Calculated properties

r²SCAN+rVV10 gives orthorhombic AmIBr [Pnma] a magnetic moment at the Am site of 6.68 μ_B and a magnetic moment at the I site of -0.03 μ_B.
r²SCAN gives Co2Ni9Ga [P4/mmm] a magnetic moment at the Co site of 2.08 μ_B.
r²SCAN gives cubic Li4Au3F12 [Im-3] a magnetic moment at the Au site of 0.18 μ_B and a magnetic moment at the F site of 0.03 μ_B.
r²SCAN+U predicts that monoclinic Mn6OF11 [Cm] has a magnetic moment at the O site of -0.04 μ_B.
r²SCAN+U predicts that orthorhombic CaCo2O2(PO4)2 [Fddd] has a magnetic moment at the Co site of 2.05 μ_B.
r²SCAN gives tetragonal CsBaNpO4 [I4mm] a magnetic moment at the Np site of 1.72 μ_B.
r²SCAN predicts that RbKAgF4 [Cmcm] has a magnetic moment at the Ag site of 0.56 μ_B.
r²SCAN+rVV10 predicts that hexagonal EuAgBi [P63/mmc] has a magnetic moment at the Eu site of 6.92 μ_B and a magnetic moment at the Bi site of -0.05 μ_B.